Task: estimate the r2SCAN result for Zr2TiWN4 [C2/m].
Answer: minimum first-shell distance around Zr 2.230 Å and maximum first-shell Zr–neighbour separation r_max 2.276 Å